Relaxed structures from a DFT study of F on N's site next to S on N's site in GaN (P63mc)

They can include metastable forms and reference structures, such as a clean host or a free molecule. Learned potentials proposed many of the starting structures, and made any amorphous part.

A periodic cell (FGa78N76S, charge +1), relaxed in r2SCAN:
156
Lattice="11.1433 -2.7573 5.1844 -1.5919 -8.2718 10.3687 6.3676 -5.5145 -10.3687" pbc="T T T"
N 7.951 -6.435 -8.407
Ga 6.355 -7.354 -7.783
N 4.759 -4.612 -5.858
N 9.557 -7.356 -5.829
N 12.732 -7.358 -5.808
N 6.367 -7.349 -5.831
Ga 6.384 -9.165 -5.17
Ga 9.554 -9.19 -5.179
Ga 7.962 -6.453 -5.225
Ga 4.778 -6.435 -5.187
Ga 11.143 -6.437 -5.179
N 6.292 -3.631 -3.354
N 6.373 -9.162 -3.215
N 9.55 -9.192 -3.234
N 12.735 -9.201 -3.221
N 15.91 -9.199 -3.239
N 4.789 -6.424 -3.228
N 7.971 -6.43 -3.25
N 11.146 -6.444 -3.235
N 3.167 -3.671 -3.24
Ga 7.907 -4.559 -2.954
Ga 4.787 -10.08 -2.56
Ga 7.96 -10.099 -2.585
Ga 11.141 -10.109 -2.586
Ga 14.328 -10.121 -2.59
Ga 9.565 -7.361 -2.581
Ga 12.743 -7.363 -2.597
Ga 15.903 -7.361 -2.618
Ga 6.386 -7.322 -2.563
Ga 4.757 -4.582 -2.62
F 7.475 -4.11 -1.132
N 4.717 -4.575 -0.655
N 6.359 -12.862 -0.621
N 4.797 -10.071 -0.619
N 7.954 -10.096 -0.634
N 11.163 -10.124 -0.639
N 14.347 -10.138 -0.636
N 9.619 -7.44 -0.646
N 12.786 -7.402 -0.65
N 3.214 -7.336 -0.637
N 6.458 -7.258 -0.611
N 11.223 -4.683 -0.642
N 3.139 -1.833 -0.643
Ga 14.332 -11.961 0.015
Ga 4.77 -11.926 -0.005
Ga 7.934 -11.92 0.009
Ga 11.128 -11.93 0
Ga 3.19 -9.171 0.004
Ga 9.568 -9.229 0.007
Ga 12.76 -9.222 0
Ga 6.396 -9.13 0.004
Ga 11.207 -6.525 -0.009
Ga 4.811 -6.413 0.006
Ga 14.334 -6.436 -0.011
Ga 3.12 -3.671 0
Ga 1.563 -0.912 0.014
Ga 8.13 -6.385 0.084
Ga 6.107 -3.513 0.066
Ga 9.494 -4.296 0.182
N 9.538 -14.708 1.95
N 11.149 -11.955 1.948
N 4.764 -11.946 1.946
N 3.17 -9.18 1.948
N 6.367 -3.676 1.949
N 7.956 -11.946 1.962
N 14.332 -11.949 1.964
N 6.366 -9.186 1.951
N 9.563 -9.205 1.962
N 12.747 -9.201 1.953
N 7.955 -6.48 2.044
N 1.591 -6.432 1.954
N 4.777 -6.429 1.955
N 11.147 -6.448 1.953
N 3.177 -3.677 1.952
N 9.561 -3.712 2.054
Ga 6.356 -12.866 2.574
Ga 9.557 -12.868 2.578
Ga 12.739 -12.849 2.62
Ga 4.765 -10.099 2.554
Ga 7.959 -10.1 2.583
Ga 11.157 -10.119 2.59
Ga 14.341 -10.104 2.597
Ga 6.357 -7.36 2.61
Ga 9.565 -7.371 2.616
Ga 12.733 -7.364 2.591
Ga 3.184 -7.347 2.589
Ga 1.587 -4.598 2.602
Ga 4.759 -4.605 2.608
Ga 7.952 -4.63 2.634
Ga 11.167 -4.618 2.638
Ga 3.174 -1.841 2.592
Ga 6.348 -1.833 2.631
N 14.327 -15.613 4.541
N 6.355 -12.867 4.535
N 9.575 -12.88 4.523
N 1.6 -10.112 4.543
N 4.761 -10.087 4.498
N 7.963 -10.1 4.545
N 11.163 -10.119 4.54
N 12.709 -7.362 4.543
N 3.199 -7.344 4.541
N 4.774 -4.592 4.549
N 12.744 -12.856 4.558
N 9.555 -7.351 4.561
N 6.359 -7.346 4.558
N 1.593 -4.59 4.554
N 7.941 -4.599 4.575
N 11.136 -4.606 4.577
Ga 7.984 -11.963 5.088
Ga 4.728 -11.921 5.082
Ga 6.341 -9.182 5.138
Ga 12.737 -14.699 5.182
Ga 11.148 -11.949 5.191
Ga 3.177 -9.18 5.171
Ga 9.581 -9.185 5.151
Ga 12.75 -9.195 5.186
Ga 1.63 -6.428 5.191
Ga 4.778 -6.429 5.194
Ga 7.956 -6.443 5.192
Ga 11.134 -6.44 5.205
Ga 6.361 -3.68 5.205
Ga 9.54 -3.673 5.178
N 7.973 -11.981 7.048
N 12.727 -14.701 7.128
N 11.13 -11.95 7.143
N 3.161 -9.171 7.126
N 6.334 -9.189 7.097
N 9.57 -9.189 7.108
N 7.958 -6.451 7.15
N 1.585 -6.422 7.142
N 4.771 -6.433 7.144
N 11.14 -6.44 7.153
Ga 7.952 -10.12 7.506
Ga 4.74 -10.096 7.746
Ga 9.554 -12.889 7.785
Ga 12.73 -12.867 7.776
Ga 1.579 -10.107 7.769
Ga 11.151 -10.116 7.777
Ga 0.013 -7.358 7.806
Ga 6.36 -7.355 7.77
Ga 9.552 -7.359 7.781
Ga 3.174 -7.338 7.777
N 11.192 -10.117 9.734
N 4.657 -10.027 9.716
N 3.155 -7.312 9.731
N 6.354 -7.34 9.729
N 9.57 -7.348 9.741
S 7.927 -10.315 9.767
Ga 11.148 -11.962 10.379
Ga 3.08 -9.127 10.37
Ga 6.154 -9.089 10.457
Ga 9.737 -9.113 10.462
N 11.133 -11.943 12.331
N 6.343 -9.182 12.364
N 9.571 -9.171 12.37
Ga 7.962 -10.123 12.954
